GeS₈V₄ (space group I4̄m2) was studied in r2SCAN, where its nearest neighbours (Ge–S) equals 2.27 Å and its nearest neighbours (V–S) equals 2.28 Å.

Ag₂F₆Ru (space group C2/m) was studied in r2SCAN and HSE06 (remark: has imaginary modes), where its static permittivity equals 6.